Calculated properties

- palmierite-type Ba₃Nb₂O₈ (R3̄m): r2SCAN meta-GGA (remark: doubtful: two programs disagree under PBEsol) shortest Ba–neighbor distance in the first coordination shell 2.571 Å
- BaZnO2 (Cmcm), -1.5% biaxial strain in the (001) plane: HSE06 hybrid DFT (remark: doubtful: two programs disagree under PBEsol) shortest Ba–neighbor distance in the first coordination shell 2.720 Å
- Ruddlesden-Popper Ba₂ZrO₄ (I4/mmm), ε_[100] = +1%, uniaxial: r2SCAN meta-GGA (remark: doubtful: two programs disagree under PBEsol) shortest Ba–neighbor distance in the first coordination shell 2.623 Å